First-principles data

According to PBEsol, H migration along the Σ5 (210)[001] symmetric tilt grain boundary in fcc Ir (remark: the same calculation in r2SCAN missed its lab check) has an interstitial H E<sub>m</sub> ∥ [001] of 0.52 eV and an interstitial H E<sub>m</sub> ∥ [1-20] of 0.60 eV.
According to PBEsol, grain-boundary diffusion of H along the (11-21)[1-100] symmetric tilt boundary of hcp Ru (remark: the same calculation in r2SCAN missed its lab check) has an interstitial H E<sub>m</sub> ∥ [1-100] of 0.55 eV and an interstitial H E<sub>m</sub> ∥ [11-2-6] of 0.55 eV.
According to PBEsol, H diffusion along the coincidence interface of Rh(111) with TiN(001) (periodic interface cell with 16:11 surface cells, 4.3° between the lattices, TiN strain 2.4% × -0.8%) (remark: the same calculation in r2SCAN missed its lab check; an idealized interface) has an interstitial H E<sub>m</sub> ∥ [-101] of 0.36 eV and an interstitial H E<sub>m</sub> ∥ [1-21] of 0.36 eV.
At the PBEsol level, grain-boundary diffusion of H along the Σ11 (113)[1-10] symmetric tilt boundary of fcc Cu (remark: the same calculation in r2SCAN missed its lab check) shows an interstitial H E<sub>m</sub> ∥ [1-10] of 0.34 eV and an interstitial H E<sub>m</sub> ∥ [33-2] of 0.38 eV.
At the PBEsol level, hydrogen diffusion along the CSL heterointerface of Mo(110) and Ta-terminated TaN(0001) in the WC structure (periodic interface cell with 15:14 surface cells, 0.4° between the lattices, TaN strain 1.4% × -0.7%) (remark: the same calculation in r2SCAN missed its lab check; an idealized interface) shows an interstitial H E<sub>m</sub> ∥ [-111] of 0.76 eV and an interstitial H E<sub>m</sub> ∥ [1-12] of 0.76 eV.
At the RPBE level, H diffusion along the coincidence interface of Mo(001) with TiN(001) (matched at 8:9 surface cells, rotated by 45°, TiN strained by -0.7% and -0.7%) (remark: the same calculation in r2SCAN missed its lab check; an idealized interface) shows an interstitial H E<sub>m</sub> ∥ [010] of 0.47 eV and an interstitial H E<sub>m</sub> ∥ [-100] of 0.47 eV.